Calculations on interstitial W in 2H-MoS2 (space group P63/mmc) with r²SCAN+rVV10 yield a distance from the W atom to its nearest neighbour, S (charge +3) of 2.44 Å and a distance from the W atom to its nearest neighbour, S (charge -2) of 2.20 Å.